compound	space group	case	method	remark	result
ordered Hf0.5Ti0.5Se2	C2/m, no. 12	-	PBE+D3(BJ)	-	V/N 22 Å3/atom
VWN2	P-3m1, no. 164	lattice parameters set to CrWN2 values	PET-OMat-S (machine-learned potential)	-	lowest optical-branch frequency at the BZ center (negative for an imaginary mode) 180.2 1/cm
ZrRuN2	R-3m, no. 166	-1% biaxial strain parallel to (0001)	PET-OMAD-S+D3(BJ) (machine-learned potential)	without LO-TO splitting	highest phonon wavenumber at q = 0 (without LO–TO splitting) 633 1/cm
BiSbSTe2	-	ultrathin sheet	PBE	-	length of lattice vector a 4.252 angstrom; mean nearest-neighbor separation 2.952 angstrom; out-of-plane distance between the outermost atoms 7.226 angstrom